Calculated properties

| compound | symmetry | system | functional | remark | net spin within the atom's Voronoi cell [electrons] |
|---|---|---|---|---|---|
| HfO2 | Pca21 | La on Hf's site, charge 0, spin 1/2, about C1 symmetry, nucleus: La with 8 O at 2.29 to 2.97 Å, part of the defect, 2.32 Å from the atom with the most spin | PBEsol on HSE06 geometries | a lower, rearranged state exists; the electron may be partly the host's own | 0.035 |
| 4H-silicon carbide | - | Si-site vacancy next to substitutional vanadium on the Si site, 4H polytype, charge -1, spin 1, on the hexagonal site of Si and the quasi-cubic site of Si, about Cs symmetry, nucleus: Si with 4 C at 1.83 to 1.91 Å, 3.68 Å from the atom with the most spin, mean of 2 alike | PBEsol on HSE06 geometries | - | 0.013 |